First-principles data

YCo4B4 (space group P42/nmc) by DFT-r2SCAN (remark: the magnetic order is undecided) -> maximum magnetic moment on an individual atom 0.64 μB, volume magnetization μ0M 0.00 T, magnitude of the spin polarization at the Fermi level 0.0 %, energy gain of the FM state over the most stable alternative spin configuration -1 meV per magnetic atom
Hg₃Tl (space group #221) by PBEsol with the coupling to phonons -> Sommerfeld constant γ 5.30 mJ/(mol K²)
NaPtB (space group #64) by r2SCAN, from the optical spectrum -> plasma frequency ωp of the free electrons 4.58 eV
MgPd4Al2Si (space group P4/mmm) by DFT-r2SCAN -> volume 14 Å³ per atom